DFT results

Compound	Space group	Theory	Bulk modulus [GPa]	experiment
PtAu	Pm-3m, no. 221	PW91	189	-
EuGaO3	C2/m, no. 12	SevenNet-l3i5 (machine-learned potential)	117	-
LiScO2	R-3m, no. 166	PBEsol	115	-
ordered In0.8Al0.2P0.4Sb0.6	R3m, no. 160	PET-OMAD-S+D3(BJ) (machine-learned potential)	54	-
Mo6C5	C2/m	PET-OMat-S (machine-learned potential)	314	-
ZrPtS4	P-1, no. 2	PBE+D3(BJ)	37	-
HfNb3N4	C2/c, no. 15	PET-OMat-S (machine-learned potential)	304	-
Ni4P3S5	R3, no. 146	MACE-MPA-0 (machine-learned potential)	104	-
HfWCN	P3m1, no. 156	PET-OMat-S (machine-learned potential)	299	-
ordered Ta0.5Nb0.5N	Pm, no. 6	PET-OMAD-S (machine-learned potential)	306	-
2H-SnS2	P-3m1	PBE+D3(BJ)	36	bulk modulus = 27.9 GPa
Mn6CuAl	P4/mmm	MACE-MPA-0 (machine-learned potential)	114	-